DFT-r2SCAN predicts that the (110) facet of AgAuMn in I4mm, #107 (11.8 Å thick film) has an average nearest-neighbor distance ⟨d_NN⟩ of 2.761 angstrom, a film thickness t from the outermost nuclear positions of 9.562 angstrom and a shortest interatomic contact of 2.740 angstrom.
DFT-PBEsol gives the point defect Cu(Si) in zinc-blende Si₀.₅Ge₀.₅ in F4̄3m, #216 (1 out of 27) (remark: doubtful) a ΔE_sub of 1.28 eV.
DFT-HSE06 gives the (100) facet of Cu₃Se₂Tl in C2/m, #12 (13.8 Å thick film) an electron affinity of 3.39 eV.
GW (G0W0@r2SCAN) gives the (0001) facet of AsLi₃ in P6₃/mmc, #194 (3.9 Å thick film) a calculated minimum direct band gap of 2.636 eV.